According to r2SCAN+U+rVV10, monoclinic ordered Rb₀.₅Na₀.₅FeBr₄ (space group C2/m) has an energy above the ground-state hull of 34 meV per atom and a ρ_calc of 3.47 g/cm3.